Within DFT-r2SCAN, an O atom (bonded to 2 Ga and 2 Zn; 2.70 Å from the defect) at interstitial H (charge -1; as H on metal; nearest metals Ga at 1.7 Å, Zn at 1.9 Å, Ga at 2.5 Å, Ga at 2.6 Å and Ga at 3.2 Å) in amorphous In-Ga-Zn oxide (In:Ga:Zn = 1:4:1) (remark: such values missed their lab check; a learned potential made the glass; usually not the lowest form at this charge) is found to have a C_Q (e²qQ/h) of ¹⁷O of -3.89 MHz and an asymmetry ηQ of the quadrupole coupling tensor of 0.76.
Within DFT-r2SCAN, an O atom (bonded to 3 In and 1 Ga; 4.00 Å from the defect) at interstitial H (charge -1; as a hydroxyl; nearest metals Ga at 2.6 Å, Ga at 2.6 Å, Ga at 2.8 Å, Ga at 3.4 Å and Zn at 3.4 Å) in amorphous In-Ga-Zn oxide (In:Ga:Zn = 2:3:1) (remark: not checked against measurements; a learned potential made the glass; it may ionize in a larger cell; metals trap two of the electrons, and in HSE06 such forms are almost never as stable as charge +1; without the cell's charged background, about 0.2 eV higher per unit of positive charge; with the core hole its sign may differ) is found to have an initial-state ΔBE(O 1s) vs. the O mean in the defect-free film of 0.65 eV and a ΔEB(O 1s, initial state) with respect to the same site in the defect-free cell of 0.04 eV.
Within DFT-r2SCAN, an O atom (bonded to 2 In and 1 Ga; 2.71 Å from the defect) at an O vacancy holding one H (charge -1; as H on metal; the missing O was bonded to 2 In and 2 Ga; nearest metals Ga at 1.6 Å, In at 2.1 Å, Ga at 2.2 Å, In at 2.8 Å and Zn at 3.4 Å) in amorphous In-Ga-Zn oxide (In:Ga:Zn = 3:2:1) (remark: not checked against measurements; a learned potential made the glass; it may ionize in a larger cell; metals trap two of the electrons, and in HSE06 such forms are almost never as stable as charge +1; without the cell's charged background, about 0.2 eV higher per unit of positive charge; with the core hole its sign may differ) is found to have an initial-state ΔBE(O 1s) vs. the O mean in the defect-free film of -0.12 eV and a ΔEB(O 1s, initial state) with respect to the same site in the defect-free cell of 0.09 eV.
Within DD-PBE0 on HSE06 geometries, Zr on Al's site next to Zr on Al's site in alpha-Al2O3 [R-3c] (charge +1, spin 1/2, about D3 symmetry, nucleus: Al with 6 O at 1.81 to 2.00 Å, 2.93 Å from the atom with the most spin, mean of 6 alike) (remark: the isotropic part lacks core polarization) is found to have an a_iso(²⁷Al) of 2.72 MHz and a ²⁷Al anisotropic hyperfine constant b (A∥ = a + 2b) of 0.40 MHz.
Within one-shot HSE06 on r2SCAN+rVV10 orbitals and geometries, a free-standing (101) slab of monoclinic (P21/c) HfO2 with 8 cation layers (with 3 H2O taken up on each face per 41 Å² cell) (remark: not checked against measurements; sensitive to the arrangement of H) is found to have an ionisation energy minus that of the adsorbate-free film (taken from the bulk valence band edge, mean of both sides) of -0.24 eV.
Within r2SCAN on PBEsol geometries, random substitution of silicon by sulfur in TiSi2 (titanium disilicide) [Fddd, #70] (11.9 per 100 lattice sites, or 18% of the Si sites) is found to have a N(EF) of 0.37 states/(eV atom).
Within r2SCAN on HSE06 geometries, molybdenum on the titanium site (MoTi) in tetragonal STO (charge +1, spin 1/2, about C1 symmetry, nucleus: O with 1 Mo at 1.94 Å, 1 Ti at 2.02 Å and 2 Sr at 2.72 to 2.76 Å, 1.94 Å from the atom with the most spin) (remark: some of the distortion may be the host's own; in a test radical the isotropic part was over 25% off the all-electron value) is found to have a Fermi contact hyperfine coupling a_iso of ¹⁷O of -4.25 MHz and a ¹⁷O anisotropic HFCC A_aniso (A∥ = A_iso + 2A_aniso) of -7.48 MHz.
ZrN(100), bare before modification, with each of 1.2 N per nm² replaced by 3 Cl (0.84 nm² cell) was studied in r2SCAN+rVV10, where its work function equals 4.49 eV and its change in work function from the unmodified surface equals 2.20 eV.
Within harmonic transition-state theory on RPBE//rev-vdW-DF2, the reaction SiHI3* → SiHI2* + I* on Si-terminated HfSi(210) (axes b < c < a) (remark: an adsorbate has partly split; it probably has a faster way to split; further bonds break past the saddle) is found to have a log10 of the forward rate constant in s⁻¹ at 200 °C of 13.0, a log10 of the forward rate constant in s⁻¹ at 300 °C of 13.0, a log10 of the forward rate constant in s⁻¹ at 400 °C of 12.9 and a log10 kb (s⁻¹ per site, unit coverages) at 300 °C of 3.5.
Within r2SCAN+rVV10//rev-vdW-DF2, HCOO* on CO-precovered Ru(10-15), 8.9 CO nm⁻² (1.35 nm² cell) (remark: the same calculation in rev-vdW-DF2 missed its lab check on clean surfaces; the search may have missed a lower arrangement of the layer) is found to have an energy of formation from H2O(g), CH4(g) and H2(g) of 0.96 eV and a change in adsorption energy relative to the clean surface (positive = weaker binding) of 0.87 eV.
Y at the Σ13 (510)[001] symmetric tilt grain boundary in bcc Mo (one solute atom per 0.76 nm²) was studied in DFT-r2SCAN (remark: this method missed its lab check), where its lowest segregation energy, referenced to a substitutional site in bulk Mo (negative values favour segregation) equals -2.25 eV.
the gas-phase ligand exchange Ti(CH3)2F2 + Al(CH3)3 → Ti(CH3)3F + Al(CH3)2F was studied in ωB97X-D3(BJ), where its bond length r(Ti–F) (reactant 1, reacting bond) equals 1.76 Å, its first-reactant Mayer bond order for the Ti–F bond that undergoes reaction equals 0.95, its Hirshfeld atomic charge on titanium in reactant 1 equals 0.66 e, its bond distance d(Al–C) (reactant 2, reacting bond) equals 1.96 Å, its Mayer bond index for the Al-C bond that reacts in the second reactant equals 1.05 and its charge on the aluminum centre in the second reactant by Hirshfeld partitioning equals 0.59 e.
Adsorbed P* on the (100) facet of Cu (copper) [Fm-3m, #225] (unreconstructed, with the step along [011], on the vicinal (9 -1 1) surface with terraces 11.4 Å wide, one P per 7.6 Å of step) was studied in RPBE on rescaled PBEsol geometries (remark: the same calculation in r2SCAN+rVV10 missed its lab check; the binding is too near zero to tell its sign), where its energy gain on moving from the preferred terrace site to the preferred step site (positive if more stable at the step) equals 0.02 eV, its step energy change Δβ per unit length (P moved from terrace to step) equals -3 meV/Å, its log10 of the step-to-terrace site occupancy ratio (most stable site of each, dilute Boltzmann estimate at 25 °C) equals 0.4, its log10 of the step-to-terrace site occupancy ratio (most stable site of each, dilute Boltzmann estimate at 200 °C) equals 0.2 and its log10 of the step-to-terrace site occupancy ratio (most stable site of each, dilute Boltzmann estimate at 400 °C) equals 0.2.
Within a mean-field microkinetic model on rev-vdW-DF2 (worse than guessing on published processes), tungsten thermal ALD on the W(110) surface by alternating WCl6 and (CH3)2NNH2 pulses (doses: 10 Pa for 2 s then 100 Pa for 10 s, with 5 s purges) (remark: this model missed its lab check; saturation is unsure, as dense layers rebuild the surface; no growth of W, with solid WCl4 favoured; that may be false, as this functional puts deposition too far uphill) is found to have a net W loading per cycle at T = 100 °C of 0.00 atoms/nm².
Within r2SCAN on HSE06 geometries, a complex of nitrogen on the oxygen site and gallium on the zirconium site (NO–GaZr) in monoclinic zirconium dioxide [P21/c, #14] (charge +1, spin 1/2, on the O site with 3 Zr at a mean 2.09 Å, about C1 symmetry, nucleus: N with 1 O at 1.38 Å, 1 Ga at 1.93 Å and 2 Zr at 2.23 to 2.95 Å, part of the defect and with the most spin) (remark: this charge is never the stable one; in a test radical the isotropic part was over 25% off the all-electron value) is found to have an isotropic ¹⁴N hfcc of 59.3 MHz and an axial part b of the ¹⁴N hyperfine interaction (A∥ = a_iso + 2b) of 41.3 MHz.
Within DFT-r2SCAN, Ag on Cu sites at the (211) twin boundary in θ-CuAl2 (most stable site, one solute atom per 0.74 nm²) is found to have a distance from the Ag solute to the nearest Cu atom of 2.46 Å, a distance from the Ag solute to the nearest Al atom of 2.62 Å, a Bader charge of the Ag solute of -1.51 e and a Voronoi volume of the Ag solute of 14.0 Å³.
A complex of hydrogen at an interstitial site and tin on the gallium site (H_i–Sn_Ga) in GaN (gallium(III) nitride) (charge +1, spin 1/2, about Cs symmetry, nucleus: Ga with 4 N at 1.93 to 1.96 Å, 3.23 Å from the atom with the most spin, mean of 2 alike) was studied in DD-PBE0 on HSE06 geometries (remark: this charge is never the stable one), where its nuclear quadrupole coupling constant (NQCC) of gallium-69 equals -7.55 MHz and its atomic spin population (Voronoi partitioning) equals 0.001 electrons.
the reaction 3/2 ZrSi2(s) + Si2Cl6(g) → 5 Si(s) + 3/2 ZrCl4(g) was studied in RPBE//rev-vdW-DF2 (remark: this method missed its lab check, putting depositions too far uphill), where its electronic energy of reaction equals -1.40 eV, its ΔG_rxn (200 °C, each gas at 1 bar) equals -1.86 eV, its ΔG_rxn (300 °C, each gas at 1 bar) equals -1.95 eV and its ΔG_rxn (400 °C, each gas at 1 bar) equals -2.04 eV.
Within PBE0-D3(BJ) on r2SCAN+rVV10 geometries, the reaction As-Se + HCl → As-Cl + H-Se of one molecule with one As-Se bond in amorphous As2Se3 (at one 2.42 Å bond picked as typical, with the attacked As bonded to 3 Se, and the leaving Se to 2 As at an angle of 100° to the bond) (remark: barely checked against measurements; a learned potential made the glass; probably about 0.2 eV too low, to judge by coupled cluster on molecules; a higher saddle may lie on the way) is found to have a transition-state energy relative to the gas-phase molecule and pristine glass of 1.22 eV and an E_act with respect to the molecule's most favorable state next to the bond of 0.55 eV.
Chromium at an interstitial site (Cr_i) in zinc-blende GeSi [F-43m, #216] (an ordered alloy, charge +1, spin 5/2, about Td symmetry, nucleus: Si with 4 Ge at 2.40 Å, 6.07 Å from the atom with the most spin, mean of 12 alike) was studied in r2SCAN on HSE06 geometries, where its atomic spin population (Voronoi partitioning) equals 0.006 electrons.
Within r2SCAN+rVV10, the (000-1) face of 4H-SiC with one H on each top C atom, after adsorbing 2.0 O atoms per nm² (0.98 nm² cell) (remark: a rebuilt layer, which a real surface needn't reach; on the hexagonally stacked one of this polytype's two terraces) is found to have a mean QTAIM (Bader) atomic charge in the starting surface, surface Si subsequently bonded to 1 added O of 2.91 e, a mean net atomic charge (Bader) after modification, surface Si with 1 added O neighbours of 3.00 e, a mean Si–C back-bond length before modification, for back bonds that stay intact, surface Si bonded to 1 of the added O of 1.879 Å and a mean Si–C back-bond length after modification, intact back bonds of surface Si bonded to 1 added O of 1.853 Å.
Within DFT-HSE06, a Si dangling bond (backed by three Si, a centre of the Pb family) near the interface of Si(001) surface covered with SiO2 (0.9 Å into the Si from interface 1, total charge 0, reaction: Si-H + HF → Si-F + H2) (remark: one path at one site in one model; not checked against measurements) is found to have an initial-state energy EIS referenced to the isolated neutral passivated dangling bond and HF(g) of 0.15 eV, a ΔETS relative to a lone neutral passivated DB and HF gas of 1.64 eV, a product-state energy referenced to the isolated neutral passivated defect and gaseous HF of -0.59 eV and a reaction energy at infinite separation of reactants and products of -0.76 eV.
a shorted capacitor of polar (Pca21) Hf0.5Zr0.5O2 (001) between Pt(110) electrodes (8 cation planes thick, ordered alloy, fcc Pt strained to fit the film, abrupt single-domain model, polarization counted from cubic fluorite, polarized from bottom to top, with one O vacancy in the outermost layer at the bottom interface, one per 79 Å², neutral cell, planes counted from the interface that the polarization points away from) was studied in r2SCAN+rVV10 (remark: not checked against measurements; the electrode is strained by up to 5.7%; an electrode reconstructed), where its Fermi-level-referenced band shift from the defect at cation plane 4 equals -0.06 eV, its Fermi-level-referenced band shift from the defect at cation plane 5 equals -0.05 eV and its Fermi-level-referenced band shift from the defect at cation plane 6 equals -0.04 eV.
Substitutional Fe on the In site at the P-core 90° Shockley partial in InP (indium(III) phosphide) [F-43m, #216] (Burgers vector 1/6⟨112⟩, line along ⟨110⟩, glide plane (111), core structure: glide set, with the double-period reconstruction, one defect per 16.7 Å of line) was studied in HSE06 on r2SCAN geometries (remark: the same calculation in r2SCAN missed its lab check in Si), where its dislocation binding energy of the defect with charge 0, positive if attractive equals 0.21 eV.